DFT results

| Compound | System | Method | Remark | Result |
|---|---|---|---|---|
| TS3 of the aqueous SiF<sub>3</sub>-NH<sub>2</sub> + OH⁻ reaction (Si–N cleavage, cluster model of SiN_x) | 3 further explicit waters, etchant at 1 mol/L, associative path; at this point: H transfer | B3LYP-D4/C-PCM | - | r(Si–N_leaving) 1.856 Å; magnitude of the imaginary vibrational frequency 979 cm^-1 |
| gas-phase reaction [Sc(SMe)3]2 → 2 Sc(SMe)3 | - | a collision-limit estimate on ωB97M(2)//PBE0-D3(BJ) | not checked against measurements | log10 of an upper bound on the high-pressure rate constant in s⁻¹ at 200 °C -9.3; log10 of an upper bound on the high-pressure rate constant in s⁻¹ at 300 °C -3.9; log10 of an upper bound on the high-pressure rate constant in s⁻¹ at 400 °C -0.2 |